| Compound | System | Theory | Remark | ¹⁷O C_Q [MHz] |
|---|---|---|---|---|
| InGaZnO<sub>4</sub> in a low-density amorphous state at 5.24 g/cm³ | O atom (bonded to 2 In and 2 Ga at 1.91 to 2.42 Å), melt-quench model no. 5, without defects | LAK on r²SCAN geometries | such values missed their lab check; a learned potential made the glass | 3.30 |